First-principles data

When HF₂⁻-mediated Zr–O bond breaking with NH₄⁺ participation in the ZrO₂ model compound Zr(OH)₃-OZr(OH)₃ in water (3 extra explicit H2O, [etchant] = 1 M (pre-associated), not the lowest path found, metal first coordinates the incoming group) is calculated with PBE0-D3(BJ)/SMD//B3LYP-D4 (remark: this method missed its lab check; the metal has fewer neighbors than in many solids, so may react far more easily than its film; the metal may hold too few waters; ωB97M-V's barriers on metals are below measured ones; forms with a further bridge, which can be much lower, were left out), the maximum Gibbs energy rise from the reactants or any minimum to a later transition state at 25 °C is 40.6 kJ/mol.